| compound | symmetry | case | functional | result |
|---|---|---|---|---|
| Ag2Ti(BF4)F7 | P-4 | - | r2SCAN+rVV10 | density ρ 4.00 g/cc; energy above the lowest-energy combination of other phases 44 meV per atom; cohesive energy (E_coh) 4.33 eV/atom |
| Mn4 Pd3 Pt1 | I4/mmm | - | DFT-r2SCAN | formation energy per atom -0.6 eV/atom |
| Mn2AuGa | Fm-3m | - | DFT-r2SCAN | largest local moment 3.99 Bohr magnetons; magnetisation μ0M 0.00 T; unsigned degree of spin polarisation at EF 0.00 %; energetic preference for ferromagnetism over the lowest-lying alternative ordering -33 meV per magnetic atom |
| ZnAl2S4 | I-4 | (211) surface | DFT-r2SCAN | γ_surf 0.8 J m-2 |
| As4 Cr1 V3 Zr4 | P4/mmm | (112) slab | DFT-r2SCAN | work function Φ 3.8 eV |
| As2 Ga2 Zn1 | P63/mmc | - | r2SCAN+rVV10 | formation energy per atom 0.0 eV/atom |
| O3 Ti1 Y1 | R-3 | double counting: following, bands: pbesol, kelvin: 600 | PBEsol+DMFT at 600 K | DMFT fractional weight of one magnetic ion species in the states at the poorer gap edge 83 % |
| V2W2Cl9 | P1 | - | DFT-r2SCAN | formation energy per atom -1.2 eV/atom |